When the solute W on the (111) surface of copper (Fm-3m, cubic) (W adsorbed on the terrace, one atom every 7.6 Å along the step direction, unreconstructed stepped (332) surface with 11.7 Å wide terraces separated by close-packed, {111}-microfaceted B steps) is calculated with GGA-PBEsol (remark: converged only to about 0.04 eV), the work-function shift Δφ with respect to the clean surface is -0.44 eV.
When the solute Cu on the (0001) surface of ruthenium metal (P6_3/mmc, hexagonal) (substitutional Cu on a mid-terrace top-layer Ru site, one every 8.1 Å along the step direction, B-type step (close-packed, triangular microfacet), unreconstructed stepped (01-19) surface with alternating A/B steps and terraces averaging 10.5 Å wide) is calculated with GGA-PBEsol (remark: converged only to about 0.04 eV), the work-function shift Δφ with respect to the clean surface is 0.00 eV.